Computed values

Within DFT (PBE), tungsten mononitride (#186) (-3.6% biaxial strain in the (0001) plane) is found to have a lowest zone-centre optic mode frequency (negative when imaginary) of 69.40 cm⁻¹.
Within GFN1-xTB (tight binding), SnSi$_{11}$ (#8) is found to have a lowest zone-centre optic mode frequency (negative when imaginary) of 56.07 cm⁻¹.
A two-dimensional crystal of nickel phosphorus trisulfide (+4.5% biaxial strain in its plane) was studied in DFT (r2SCAN) (remark: doubtful), where its lowest zone-centre optic mode frequency (negative when imaginary) equals 73.98 cm⁻¹.
Within PET-MAD-S 1.6 (machine-learned potential), β-tin (-2% biaxial strain in the (001) plane) is found to have a lowest zone-centre optic mode frequency (negative when imaginary) of 34.38 cm⁻¹.
cesium hexafluoroaluminate (#225) was studied in DFT (PBE), where its lowest zone-centre optic mode frequency (negative when imaginary) equals -40.54 cm⁻¹.
NaBaGaF$_{6}$ (#149) was studied in PET-MAD-S 1.6 (machine-learned potential), where its lowest zone-centre optic mode frequency (negative when imaginary) equals 45.53 cm⁻¹.
Within MACE-MPA-0 (machine-learned potential), Ge$_{3}$N$_{2}$O$_{3}$ (#36) is found to have a lowest zone-centre optic mode frequency (negative when imaginary) of 74.26 cm⁻¹.
CdZn$_{3}$S$_{3}$Se (#8) (+1.6% biaxial strain in the (001) plane) was studied in DFT (r2SCAN), where its lowest zone-centre optic mode frequency (negative when imaginary) equals 53.90 cm⁻¹, its average high-frequency dielectric constant equals 5.641 and its isotropically averaged refractive index n(λ → ∞) equals 2.375.